At the ωB97M-V//ωB97X-D3(BJ) level, the gas-phase reaction Hf(MeCp)2(CH3)2 + cyclo[CH2SiH2CH2SiH2] → Hf(CH2SiH2CH2SiH2CH3)(MeCp)2(CH3) (second reactant: a molecular model of a carbosilane ring of two Si; surface modeled: a low-k organosilicate) (remark: not checked against measurements) shows a reaction enthalpy ΔHr (298 K) of -109.7 kJ mol⁻¹, a Gibbs free energy change for the reaction at 100 °C and 1 bar of -44.4 kJ mol⁻¹, a Gibbs free energy change for the reaction at 200 °C and 1 bar of -25.4 kJ mol⁻¹, a Gibbs free energy change for the reaction at 300 °C and 1 bar of -6.4 kJ mol⁻¹ and a Gibbs free energy change for the reaction at 400 °C and 1 bar of 12.7 kJ mol⁻¹.

At the HSE06 on r2SCAN geometries level, the recoil ejection of F from the surface of fluorinated monoclinic HfO2(001), with 7.6 bridging F per nm² (kick along the outward normal to the F atom, which has 2 F-Hf bonds to the surface and is outermost, 1.06 nm² cell at 0 K) (remark: not checked against measurements) shows an energy cost of removing a neutral fluorine atom with all atomic positions fixed of 7.09 eV.

At the transition-state theory on r2SCAN+rVV10 level, MoOF4 adsorbed on a full inhibitor layer of acetylacetone (enol) (bound by Hacac → C5H7O2* + ½ H2; 3.3 per nm²) on Mo(110) (clean surface) (1.54 nm² cell) (remark: not checked against measurements; each molecule is taken to wait as the bound ion; the adsorbed precursor is ionized, so this holds only at about one per cell; with estimated vibrations) shows an Arrhenius activation energy of molecular desorption at 400 °C of 1.22 eV, a log10 A (s⁻¹), molecular desorption, 400 °C of 15.9, a base-10 logarithm of the rate constant for desorption of the intact molecule in s⁻¹ at 250 °C of 4.2, a base-10 logarithm of the rate constant for desorption of the intact molecule in s⁻¹ at 400 °C of 6.8 and a base-10 logarithm of the rate constant for desorption of the intact molecule in s⁻¹ at 550 °C of 8.4.

According to ωB97M-V//ωB97X-D3(BJ), the reaction LuI3⁺(g) → LuI2⁺(g) + I(g) (remark: not checked against measurements) has an energy of dissociation at 0 K of 1.33 eV.

At the r2SCAN with a full core hole level, an O atom (neighbours Ga at 1.90 Å (which has 4 O), Ga at 1.91 Å (4 O), Ga at 1.96 Å (5 O); 2.48 Å from the defect) at an O vacancy (charge +2; the missing O was bonded to 3 Ga; nearest metals Ga at 2.3 Å, Ga at 2.4 Å, Ga at 2.7 Å, Ga at 3.0 Å and Ga at 3.3 Å) in amorphous-phase Ga2O3 (1 eV broadening, energy scale calibrated to ZnO's measured peak) (remark: such values missed their lab check; a learned potential made the glass) shows an O K-edge onset energy (σ = 0.25 Mb) of 532.56 eV, a spectral centroid Ec of the oxygen K-edge absorption in the range 528 to 548 eV of 538.71 eV, a photon energy of the 1st of 2 absorption maxima at the oxygen K edge of 533.7 eV and an O K-edge absorption peak energy (2nd of 2 peaks) of 540.3 eV.

At the transition-state theory on r2SCAN+rVV10 level, the reaction C5H13O2Si* + H2 → C5H14O2Si + H* at a full inhibitor layer of trimethoxy(propyl)silane (bound by Si(nPr)(OMe)3 → SiC5H13O2* + CH2O* + ½ H2; 2.0 per nm²) on bare W(110) (1.48 nm² cell, gas at 10 Pa) (remark: this method missed its lab check on layers' densities and losses; the reference surface relaxed to a lower form) shows an Ea for desorption of the gaseous product (Arrhenius, 250 °C) of 1.68 eV, a lg(A/s⁻¹), desorption of the gaseous product, T = 250 °C of 21.5 and a log10 of the desorption rate constant of the gaseous product in s⁻¹ at 250 °C of 5.4.

According to r2SCAN+rVV10//rev-vdW-DF2, the reaction TaH(Cp)* → Ta(Cp)* + H* on Si-terminated TaSi2(10-12) (remark: the same calculation in rev-vdW-DF2 missed its lab check) has an energy barrier for the surface reaction from the adsorbed initial state of 0.64 eV.

According to r2SCAN+rVV10, H2O/SiO2 (single molecule on a pristine free-standing hexagonal bilayer) (remark: r2SCAN+rVV10 missed its lab check on the few such cases measured) has an energy of the penetration transition state with respect to the free gas of 0.074 eV, a physisorption energy E_phys (negative if exothermic) of -0.201 eV, a potential energy at the intrapore minimum (free-gas limit taken as zero) of -0.41 eV, a penetration barrier relative to the physisorption minimum of 0.275 eV and an activation energy Ea from the in-pore minimum to the highest point of the crossing path of 0.48 eV.

According to r2SCAN+rVV10, the reaction GaCl3(g) + H* → GaCl2* + HCl(g) (exchange with a surface group; the two bonds swap partners) at a surface Ge atom on H-terminated Ge(001)-(2×1) (2.56 nm² cell) has a ΔZPE‡ (transition state minus adsorbed state) of -0.10 eV, a ZPE contribution to the saddle-point energy relative to the separated reactants of -0.08 eV, a zero-point vibrational energy (ZPVE) correction to the adsorption energy of the reactant before it reacts of 0.01 eV and a ΔE_ZPE of the overall reaction, from separated reactants to separated products of -0.03 eV.

At the r2SCAN with semicore states level, an O atom (bonded to 3 In and 1 Zn at 2.07 to 2.24 Å) in a-In–Ga–Zn–O with cation ratio In:Ga:Zn = 2:1:3 (defect-free, quenched sample 1) (remark: such values missed their lab check; a learned potential made the glass) shows a NQCC C_Q for ¹⁷O of 3.03 MHz.

At the ωB97X-D3(BJ) level, gaseous Ru(CO)3(NMe3)⁺ (doublet, cation of: tricarbonyl(trimethylamine)ruthenium) shows a maximum C-Ru-N angle of 179 deg.

According to r²SCAN, the F–vacancy complex (F_{O}–V_{O}) in sinoite (Si2N2O) (charge +1) has an average net Bader charge of 2 nitrogen atoms at a distance of 4.2 Å from the defect centre of -2.29 e and an average net Bader charge of 2 nitrogen atoms at a distance of 4.3 Å from the defect centre of -2.30 e.

According to PBEsol ΔSCF on r2SCAN+rVV10 geometries, a C atom (bonded to 3 H and N; C-N 1.47 Å) of intact adsorbed (3-dimethylaminopropyl)dimethylindium on bare amorphous InGaZnO4 (coverage 0.86 per nm²) (remark: not checked against measurements; one small patch, and a learned potential made the glass; partly dissociated, with a bond stretched by over 18%; at best metastable, as a reacted form is lower) has a core-level C 1s binding-energy shift (relative to C bonded to 3 H and N in gaseous InMe2(dmp)) of 1.12 eV.

According to HSE06 + Boltzmann transport with a constant mean free path, KBi2 (space group Fd-3m) (r2SCAN structure) (remark: not checked against measurements; without dispersion, so weakly bound layers or chains may lie too far apart) has a relative resistivity change in a transverse magnetic field (orbital effect, averaged over three axes, B times mean free path of 100 T nm) of 3.5 %, a relative resistivity change in a transverse magnetic field (orbital effect, averaged over three axes, B times mean free path of 1000 T nm) of 81 %, a longitudinal Lorentz-force magnetoresistance Δρ/ρ0 (three-axis mean, B × mean free path = 100 T nm) of 2.4 % and a longitudinal Lorentz-force magnetoresistance Δρ/ρ0 (three-axis mean, B × mean free path = 1000 T nm) of 46 %.

At the HSE06 on r2SCAN geometries level, an O atom (bonded to 2 In and 1 Ga; 3.16 Å from the defect) at an O vacancy holding one H (charge -1; as H on metal; the missing O was bonded to 3 In; nearest metals Ga at 1.6 Å, In at 2.1 Å, In at 2.1 Å, In at 2.2 Å and In at 3.9 Å) in a-In–Ga–Zn–O with cation ratio In:Ga:Zn = 10:1:1 (remark: such values missed their lab check; a learned potential made the glass; it may ionize in a larger cell; metals trap two of the electrons, and in HSE06 such forms are almost never as stable as charge +1) shows a NQCC C_Q for ¹⁷O of 6.71 MHz.

According to scalar-relativistic PBE0, an isolated B⁰–Sc⁰ atom pair (lowest electronic state found, relative to the separate atoms) (remark: not checked against measurements) has a potential energy of interaction with the atoms 0.1 Å apart of 7849.4 eV, a potential energy of interaction with the atoms 0.125 Å apart of 5525.2 eV, a potential energy of interaction with the atoms 0.15 Å apart of 4093.1 eV, a potential energy of interaction with the atoms 0.2 Å apart of 2450.6 eV, a potential energy of interaction with the atoms 0.25 Å apart of 1558.9 eV and a potential energy of interaction with the atoms 0.3 Å apart of 1034.2 eV.

According to r2SCAN (VASP), interstitial He at the intrinsic stacking fault on (111) in AlP (space group F-43m) (charge 0) (remark: not checked against measurements) has a defect–fault interaction energy at the energetically preferred fault site, negative if attractive of -0.211 eV.

At the HSE06 on r2SCAN+rVV10 geometries level, m-HfO2 (space group P21/c) with substitutional Nb at 12.5% of cation sites and N at 6.25% of anion sites (stress-free, one quasi-random Hf28Nb4O60N4 cell) (remark: not checked against measurements) shows an energy difference from the polar Pca2_1 phase, E − E(Pca2_1) of -80.3 meV per formula unit.

At the PBEsol in Quantum ESPRESSO on r2SCAN+rVV10 geometries level, (0001)-oriented wurtzite-type Al0.67Sc0.33N between Zr(0001) electrodes at zero bias (8 cation planes thick, ordered alloy with zigzag chains of the rarer cation, hcp Zr strained to fit the film, single domain) (remark: not checked against measurements; an interface reacted; a band edge may be pinned at the Fermi level) shows an Ez in the film (+z along the out-of-plane polarization) of 0.3 MV/cm.

According to r2SCAN+rVV10, the reaction [C6H4N3]* + MoO2Cl2 → Cl* + [C6H4N3]MoO2Cl at a full inhibitor layer of benzotriazole (bound by benzotriazole + NH2* → C6H4N3* + NH3; 3.4 per nm²), less one molecule per cell, on amorphous Si3N4 film surface with NH2 and NH site densities of 4.3 and 4.3 nm⁻², respectively (1.16 nm² cell) (remark: not checked against measurements; its edge-sharing tetrahedra may be unusually reactive; one patch of a glass that a learned potential made; the slab has a lower form) has a ΔE_rxn (separated reactants → adsorbed products) of -0.21 eV and an overall reaction energy, separated reactants to separated products of 0.51 eV.

According to r2SCAN-D4//ωB97X-D3(BJ), gaseous Al(nPr)Cl2 (name: dichloro(propyl)aluminium) (remark: not checked against measurements) has an adiabatic electron affinity of 0.98 eV and a VDE of the anion of 2.02 eV.

At the harmonic transition-state theory on r2SCAN+rVV10//rev-vdW-DF2 level, SiCl2F2_ads → SiCl2F_ads + F_ads on silicon-terminated TiSi2(111) with the C54 structure (remark: the same calculation in rev-vdW-DF2 missed its lab check on barriers; DFT didn't follow the whole path) shows a log10 of the rate constant of the forward reaction in s⁻¹ at 200 °C of 4.2, a log10 of the rate constant of the forward reaction in s⁻¹ at 300 °C of 5.5, a log10 of the rate constant of the forward reaction in s⁻¹ at 400 °C of 6.5, a log10 of the reverse rate coefficient in s⁻¹ per surface site at 300 °C, for unit coverages of the reacting species of 4.3 and a log10 of the reactive sticking coefficient at 300 °C of -8.0.

According to r2SCAN+rVV10, initially bare α-Al2O3(0001), after adsorbing 10.2 HBr per nm² (1.37 nm² cell) (remark: a rebuilt layer, which a real surface needn't reach) has a number of severed backbonds in the slab cell of 26.

According to transition-state theory on rev-vdW-DF2//r2SCAN+rVV10, bis(cyclopentadienyl)ruthenium adsorbed on a full inhibitor layer of bis(dimethylamino)dimethylsilane (bound by SiMe2(NMe2)2 → SiC6H17N2* + ½ H2; 1.9 per nm²), less one molecule per cell, on Ru(0001) (clean surface) (1.57 nm² cell, gas at 10 Pa) (remark: not checked against measurements; it binds more strongly between the inhibitors; rates may be too high at low temperature; with estimated vibrations) has a log10 θeq of the intact molecule at 250 °C, neglecting reactions of -4.5.

At the r2SCAN+rVV10 level, an N atom (bonded to 2 C and Sn, and to Si of the surface) of intact adsorbed Sn(NMe2)4 on clean Si(100)-p(2×2) with buckled dimers (coverage 0.85 per nm²) (remark: at best metastable, as a reacted form is lower) shows a d_N-C of 1.50 angstrom, a d_N-Sn of 2.29 angstrom, a distance from adsorbate N to the bonded surface Si atom of 1.93 angstrom and a height above the topmost non-hydrogen atom of the adsorbate-free surface of 1.7 angstrom.

At the r²SCAN level, Sb on Cu's site at the intrinsic stacking fault on (111) in Cu (space group Fm-3m) shows a QTAIM charge of Sb in the site adjacent to the fault plane of 0.08 e, a shortest interatomic distance from Sb at the site adjacent to the fault plane (closest site) of 2.607 angstrom, a net atomic charge of Sb from Bader analysis, far from the fault of 0.08 e, a shortest bond length of Sb in the bulk-like region away from the fault of 2.606 angstrom and a relaxation volume far from the fault of 11.6 Å3.

According to r2SCAN+rVV10//rev-vdW-DF2, *CH3CHCH2 → *CH2CHCH2 + *H over Rh(211) (remark: the same calculation in rev-vdW-DF2 missed its lab check; the slab's lower magnetic state isn't used) has an energy barrier for the surface reaction from the adsorbed initial state of 0.15 eV and an apparent activation energy relative to the gas-phase reactant of -1.80 eV.

At the optB88-vdW//rev-vdW-DF2 level, the reaction MoH2Cp2* → MoH2(cyclo[CCHCHCHCH])(Cp)* + H* on Si-terminated tetragonal MoSi2(112) precovered with 15.7 Si per nm² (1.65 nm² cell) (remark: the same calculation in rev-vdW-DF2 missed its lab check on clean surfaces' barriers; the barrier may be far too high, as the path may not begin at the reactant's lowest pose; the surface itself rearranges; the layer rearranges into a lower form than its reference; the search may have missed a lower arrangement of the layer; the layer is metastable; the clean surface's value is doubtful; it binds differently on the clean surface) shows a difference in gas-referenced transition-state energy between the covered and clean surfaces (covered − clean) of 0.28 eV.

According to a collision-limit estimate on CCSD(T)//PBE0-D3(BJ), the gas-phase reaction ZrI(NMe2)3 → ZrI(NMe2)2 + NMe2 (remark: not checked against measurements) has a maximum possible log10 k∞ at 200 °C, k∞ in s⁻¹ of -22.6, a maximum possible log10 k∞ at 300 °C, k∞ in s⁻¹ of -15.1 and a maximum possible log10 k∞ at 400 °C, k∞ in s⁻¹ of -9.9.

At the LAK on r2SCAN geometries level, an O atom (bonded to 3 Ga; 3.85 Å from the defect) at interstitial H (charge -1; as a hydroxyl; nearest metals Ga at 2.3 Å, In at 2.5 Å, In at 2.7 Å, In at 2.9 Å and Zn at 3.2 Å) in a-In–Ga–Zn–O with cation ratio In:Ga:Zn = 2:2:1 (remark: such values missed their lab check; a learned potential made the glass; metals trap two of the electrons, and in HSE06 such forms are almost never as stable as charge +1) shows a NQCC C_Q for ¹⁷O of 5.42 MHz.

At the HSE06 ΔSCF level, an O atom (bonded to 2 Si at 1.62 to 1.63 Å with an angle of 139°; 3.2 Å from the defect's centre; 3.5 Å into the amorphous SiO2 from the interface) at interstitial C (charge -1; spin moment 1 μB; 4.5 Å into the amorphous SiO2 from the interface) in a stack of SiO2 on 4H-SiC(11-20) (remark: atoms' shifts narrowly missed their lab check; one small model of the interface; the mean of any spin-split line) shows a defect-induced shift in the O 1s binding energy of the same atom of -0.31 eV.

At the HSE06+rVV10 on r2SCAN+rVV10 geometries level, single Ca atom on freestanding monolayer h-BN with a tetravacancy (one N and its three nearest neighbours missing) (remark: the same calculation in r2SCAN+rVV10 missed its lab check) shows an adsorption energy at the most stable site, relative to the isolated atom (positive = bound) of 8.50 eV and a most favorable site energy, adatom on the perfect sheet as reference of -8.28 eV.